First-principles data

Crystal & Symmetry & Case & Theory & Remark & Result \\
\hline
interstitial Au in amorphous W4N & - & geometry-optimized from the largest cavities, site average & r²SCAN & a learned potential made the glass & QTAIM charge of Au at the saddle point of the hop with the smallest migration barrier -1.00 e; Au Bader volume in the transition state for the lowest-barrier migration hop 19.4 Å3; magnetic moment of Au at the saddle point of the lowest-barrier hop 0.0 μ_B; nearest-neighbor distance of Au at the saddle point of the lowest-barrier hop 2.54 Å \\
an extra Au atom in amorphous TaN & - & relaxed from the largest voids, mean over sites & r²SCAN & a learned potential made the glass & QTAIM charge of Au at the saddle point of the hop with the smallest migration barrier -0.65 e; Au Bader volume in the transition state for the lowest-barrier migration hop 21.1 Å3; magnetic moment of Au at the saddle point of the lowest-barrier hop 0.0 μ_B; nearest-neighbor distance of Au at the saddle point of the lowest-barrier hop 2.29 Å \\
nickel monosilicide & Pnma, orthorhombic & migration of the Au interstitial, lattice parameters b < a < c & r²SCAN & - & Bader charge on Au at the saddle point -1.03 e; transition-state gold magnetic moment 0.0 μ_B; defect relaxation volume in the saddle-point configuration 25.0 Å3; closest Au-Si contact in the saddle-point configuration 2.29 Å; closest Au-Ni contact in the saddle-point configuration 2.39 Å \\
one Au atom on substrate-free monolayer 1H-MoSe2 with a Mo-centred vacancy complex that includes all six Se neighbours, three from each face & - & adatom at its binding site & r2SCAN+rVV10 & - & Q_B(Au) -0.65 e; shortest Au–Mo distance d_min 2.99 Å \\
one Au atom on free-standing pristine monolayer 1T-SnS2 & - & where it lands & r2SCAN+rVV10 & - & Q_B(Au) 0.09 e; shortest Au–S distance d_min 2.29 Å; shortest Au–Sn distance d_min 2.67 Å \\
Rh & Fm-3m & Au on Rh's site at the coherent twin boundary on (111) & r²SCAN & - & Bader charge of Au at the site nearest the fault plane -0.28 e; shortest interatomic distance from Au at the site adjacent to the fault plane (closest site) 2.727 Å; Bader charge of Au far from the fault -0.27 e; nearest-neighbor distance of Au far from the fault 2.727 Å; relaxation volume Ω_rel in the bulk-like region distant from the fault 3.6 Å3 \\
aluminum & Fm-3m, cubic & cleavage through a sheet of Au on Al sites in the (111) plane, 1 Au per 4 primitive in-plane unit cells (planar density 3.63 × 10¹⁴ cm⁻²), electrically neutral cell, fracture plane between layers 2.30 Å apart, Au inside the crystal before fracture & r²SCAN & - & net Bader charge of gold -2.32 e; closest Au-Al contact 2.824 Å; expansion perpendicular to the sheet 0.01 Å \\
cobalt disilicide & Fm-3m, cubic & migration of the Au interstitial & r²SCAN & - & Bader charge on Au at the saddle point -1.32 e; transition-state gold magnetic moment 0.0 μ_B; defect relaxation volume in the saddle-point configuration 23.8 Å3; closest Au-Si contact in the saddle-point configuration 2.33 Å; closest Au-Co contact in the saddle-point configuration 2.55 Å \\
Au_Ta in a-Ta4N5 & - & site-averaged & r²SCAN & a learned potential made the glass & Q_B(Au) -0.22 e; V_Bader(Au) 20.7 Å3; magnetic moment of the gold atom, m(Au) 0.0 μ_B; distance between Au and the closest atom 2.13 Å \\
Au_W in a-WN & - & site-averaged & r²SCAN & a learned potential made the glass & Q_B(Au) 0.03 e; V_Bader(Au) 17.7 Å3; magnetic moment of the gold atom, m(Au) 0.0 μ_B; distance between Au and the closest atom 2.17 Å \\
one Au atom on free-standing pristine monolayer h-BN, at 6% biaxial tension & - & adatom at its binding site & r2SCAN+rVV10 & - & Q_B(Au) -0.13 e; Hirshfeld spin population of Au, N↑ − N↓ 0.80 μ_B; net spin magnetization 1 μ_B; shortest Au–N distance d_min 2.33 Å \\
molybdenum & Im-3m, cubic & Au on Mo's site at the coherent twin boundary on (112) & r²SCAN & - & Bader charge of Au at the site nearest the fault plane -1.16 e; shortest interatomic distance from Au at the site adjacent to the fault plane (closest site) 2.788 Å; Bader charge of Au far from the fault -1.15 e; nearest-neighbor distance of Au far from the fault 2.799 Å; relaxation volume Ω_rel in the bulk-like region distant from the fault 1.6 Å3 \\
single Au atom on suspended single-layer 1H-MoS2 with one V_S in the top face & - & in its adsorbed configuration, reached from the upper face & r2SCAN+rVV10 & - & Q_B(Au) -0.21 e; Hirshfeld spin population of Au, N↑ − N↓ 0.10 μ_B; net spin magnetization 1 μ_B; shortest Au–Mo distance d_min 2.70 Å \\
interstitial Au in amorphous Ni50Zr50 & - & geometry-optimized from the largest cavities, site average & r²SCAN & a learned potential made the glass & Bader charge of Au at rest -1.57 e; Au Bader volume at the local minimum 24.1 Å3; m_Au at the local minimum 0.0 μ_B; shortest Au–X distance (X = any atom), relaxed geometry 2.58 Å \\
interstitial Au in amorphous Pd78Cu6Si16 & - & geometry-optimized from the largest cavities, site average & r²SCAN & a learned potential made the glass & QTAIM charge of Au at the saddle point of the hop with the smallest migration barrier -0.31 e; Au Bader volume in the transition state for the lowest-barrier migration hop 18.0 Å3; magnetic moment of Au at the saddle point of the lowest-barrier hop 0.0 μ_B; nearest-neighbor distance of Au at the saddle point of the lowest-barrier hop 2.48 Å \\